AM05 run on Cu4NaSeS3 (P3m1) (remark: doubtful: it includes the strain energy of another functional's geometry) finished: formation energy referenced to the P-3m1 phases of NaCu4S4 and NaCu4Se4 = -5.625 meV atom⁻¹